Computed values

| compound | system | method | remark | average Bader charge per adsorbate at a coverage of 12.9 nm⁻² [e] | Φ at 15.7 adsorbates per nm² [eV] | average Bader charge per adsorbate at a coverage of 15.7 nm⁻² [e] |
|---|---|---|---|---|---|---|
| adsorbed layer of Ti atoms on Al-terminated Al<sub>3</sub>Ti(110) | 1.4 nm² cell | rev-vdW-DF2 | lies above a mixture of thinner and denser layers in rev-vdW-DF2; the program warned about an electronic state | 0.30 | 3.62 | 0.20 |